Compound, Space group, System, Functional, Result
tetragonal Cl5 Cs2 Mo1 O1, I4mm, "(1 0 0) surface, 7.2 Å film", HSE, ionisation energy 6.8 eV
Y-Cu-Pb compound YCuPb, -, "thin film exposing the (10-10) face, about 8 Å thick, with Ag for the outermost Cu", GGA-PBEsol, mean nearest-neighbour distance 2.860 Å; vertical distance between the top and bottom atoms 6.948 Å; dNN between a substituted site and the rest of the film 2.894 Å